Crystal, Theory, Result
"Pnnm PtGe2(101) on P63/mmc Mg(0001), fit 3", r2SCAN+rVV10, work per unit area to separate the interface into two free surfaces 2.03 J m⁻²; shortest nearest-neighbour distance across the interface 2.59 Å; Φ(film) − Φ(substrate) 0.628 eV
InGaSb₂(100) [zincblende (110)]/Pb₂O₃(100) junction, r2SCAN+rVV10, work per unit area to separate the interface into two free surfaces 0.646 J m⁻²; shortest nearest-neighbour distance across the interface 1.77 Å; interfacial dipole -0.0932 eV